DFT results

| Formula | Space group | Theory | Volume [Å³/atom] |
|---|---|---|---|
| FeIn36Te18Se17 | P3m1 | r2SCAN+rVV10 | 31.8 |